Task: estimate the r2SCAN meta-GGA result for an O atom (bonded to 2 In and 2 Zn; 3.84 Å from the defect) at interstitial H (charge -1; as a hydroxyl; nearest metals Zn at 2.3 Å, Zn at 2.4 Å, In at 2.8 Å, Zn at 3.0 Å and In at 3.0 Å) in amorphous ternary oxide containing indium and zinc in a mole ratio of 1 to 2 (remark: not checked against measurements; a learned potential made the glass; it may ionize in a larger cell; metals trap two of the electrons, and in HSE06 such forms are almost never as stable as charge +1; without the cell's charged background, about 0.2 eV higher per unit of positive charge; with the core hole its sign may differ).
Answer: ΔE$_B$(O 1s, initial state) with respect to the pristine-film O average 0.12 eV and initial-state chemical shift of the O 1s XPS binding energy from the same atom's defect-free value 0.06 eV

Task: estimate the HSE06 hybrid DFT result for the beryllium-germanium pair ($\mathrm{Be_{Ga}}$–$\mathrm{Ge_{Ga}}$) in β-Ga$_2$O$_3$ (charge +1, spin 1/2, on the Ga site with 4 O at a mean 1.84 Å and the Ga site with 4 O at a mean 1.84 Å, about C1 symmetry, nucleus: Ga with 6 O at 1.94 to 2.09 Å, 4.17 Å from the atom with the most spin) (remark: the isotropic part lacks core polarization).
Answer: principal value of A(⁶⁹Ga) closest to zero -3.58 MHz, intermediate-magnitude principal value of the ⁶⁹Ga hyperfine tensor -4.16 MHz and ⁶⁹Ga principal hyperfine coupling constant (largest in magnitude) -4.36 MHz

Task: estimate the RPBE-D3//r²SCAN+rVV10 result for O2 adsorbed on β-Si3N4(10-10) with 4.5 NH2 and 4.5 NH per nm² (coverage 0.76 per nm², intact) (remark: not checked against measurements; at best metastable, as a reacted form is lower in r2SCAN+rVV10).
Answer: E$_{ads}$ (negative for stable adsorption) -0.15 eV

Task: estimate the r²SCAN+rVV10 on rescaled PBEsol geometries result for the open step along [11-2] on the (111) surface of Ni [Fm-3m] (unreconstructed, one layer high, from the vicinal (243) surface with terraces 7.3 Å wide) (remark: this method missed its lab check).
Answer: step energy per repeat unit along the edge 885 meV and E$_{step}$ per unit length 208.2 meV/Å

Q: What does HSE06 hybrid DFT give for the nitrogen-zinc pair ($\mathrm{N_{O}}$–$\mathrm{Zn_{Al}}$) in alpha-Al$_2$O$_3$ (defect charge +1, electron spin 1/2, point symmetry ~C1) (remark: this charge is never the stable one)?
A: The summed spin population Σρ(Al) is 0.02 electrons, the summed spin population Σρ(N) is 0.72 electrons, the summed spin population Σρ(O) is 0.25 electrons and the summed spin population Σρ(Zn) is 0.02 electrons.

Task: estimate the HISS result for HfO$_2$/GaAs(110) with As_Ga near the interface (interface 2 (lower GaAs (110) vs HfO$_2$), 7.1 Å into GaAs, site with 4 As bonds) (remark: one site in one model; the same calculation in HSE06 missed its lab check).
Answer: energy of the +2/+1 transition level relative to the valence-band edge of GaAs 0.58 eV and energy of the +1/0 transition level relative to the valence-band edge of GaAs 0.98 eV

Q: What does PBEsol with a finer k-mesh on r²SCAN+rVV10 geometries give for a slab of hexagonal wurtzite Zn$_{0.67}$Mg$_{0.33}$O(0001) in contact on both sides with the W-terminated surface of short-circuited WN(0001) electrodes (8 cation monolayers, ordered supercell with zigzag chains of the less abundant cation, NiAs-type WN strained to match the film in-plane, single-domain) (remark: the same calculation in r2SCAN+rVV10 missed its lab check; an interface reacted; carriers spilled into the film in r2SCAN+rVV10, so barriers and fields reflect a pinned band edge, not the interface; includes any change in the interface's bonding)?
A: The change in electron barrier height on polarisation reversal (pointing away from the electrode minus towards it) is 0.20 eV.

Task: estimate the optB88-vdW//rev-vdW-DF2 result for the reaction SiH3CH3* → SiH2CH3* + H* on Ru/Si-terminated CsCl-type RuSi(110) precovered with 7.2 Cl per nm² (0.97 nm² cell) (remark: not checked against measurements; the layer rearranges into a higher form than its reference, and a lower one may exist; the surface itself rearranges).
Answer: ΔE$_{rxn}$ (species adsorbed separately) 0.11 eV

Q: What does HSE06 ΔSCF on r²SCAN+rVV10 geometries give for an O atom (bonded to H and C; donating an H bond to O) of intact adsorbed tBuCOOH on monoclinic ZrO$_2$(-111) hydroxylated to 4.5 bridged OH groups/nm² (adsorbate coverage of 0.75 per nm²) (remark: its lab check passed, but had no case like this; at best metastable, as a reacted form is lower)?
A: The binding energy E$_b$ of the oxygen 1s level with respect to the vacuum level of the surface without adsorbates (calibrated to one measured line) is 538.17 eV and the O 1s relative binding energy (substrate line set to zero) is 3.54 eV.

Q: What does r2SCAN meta-GGA give for interstitial H in amorphous In2O3 (in cells of 150 atoms) (remark: a learned potential made the glass; not checked against measurements; the RPA puts such levels lower in energy)?
A: The width (standard deviation) of the distribution of (+1/-1) transition levels over sites (charge -1 limited to the hydride form) is 0.18 eV.

Q: What does HSE06 on r²SCAN geometries give for a single Hf atom inserted into an amorphous SiN:H network with 20 at.% H (charge state +4, E$_F$ at midgap, averaged over the lowest-energy site of each cell) (remark: not checked against measurements; the glass is a bond-switching model)?
A: The solution energy (atomic Hf reference) is -2.48 eV.

Q: What does LDA on rescaled PBEsol geometries give for the step along [010] on the (100) surface of Co [Fm-3m] (unreconstructed, one layer high, from the vicinal (501) surface with terraces 8.7 Å wide) (remark: such dipoles came out smaller than the few measured ones)?
A: The step-edge dipole p$_{step}$ per unit cell along the step (positive if the work function drops) is 0.164 D.

Task: estimate the r²SCAN on HSE06 geometries result for W on Hf's site in HfO2 [Pca21] (charge 0, spin 1, about C1 symmetry, nucleus: O with 1 W at 2.04 Å and 2 Hf at 2.13 to 2.14 Å, 2.04 Å from the atom with the most spin) (remark: the electron may be partly the host's own; in a test radical the isotropic part was over 25% off the all-electron value).
Answer: ¹⁷O Fermi contact term -2.34 MHz and uniaxial hyperfine constant b of the oxygen-17 nucleus (A∥ = a + 2b) 2.15 MHz

Q: What does r²SCAN+rVV10 give for an interstitial nickel atom in rhombohedral Bi$_2$Te$_3$?
A: The nickel Bader net charge at a total defect charge of +2 is 0.30 e, the nickel Bader net charge at a total defect charge of +1 is 0.17 e and the nickel Bader net charge at a total defect charge of 0 is 0.00 e.

Q: What does RPBE give for Pt at the Cu(111)/3C-SiC(111) coincidence interface with Si-terminated SiC (one solute per 0.72 nm² of interface, lattice-matched at 13:9 surface cells with a 13.9° twist, mismatch strain of -1.4% and -1.4% taken up by SiC) (remark: the same calculation in r2SCAN missed its lab check; an idealized interface, with no sites tried inside the SiC; the conductor would break within itself first)?
A: The solute-induced change in the work of separation per solute atom in the Rice-Wang model, solute on the Cu side after fracture (negative = embrittling) is 0.40 eV.

Task: estimate the r²SCAN+rVV10 result for the band of the wag of BH2 bonded to Si (one mode per cell) at the reacting site after the step BH3(g) → BH2* + H* (at the two atoms of one dimer (bare Si and bare Si)) on clean Si0.25Ge0.75(001)-2×1 (2.5 nm² cell) (remark: not checked against measurements; the product may have lower forms).
Answer: out-of-plane IR intensity per cell 6.0 km/mol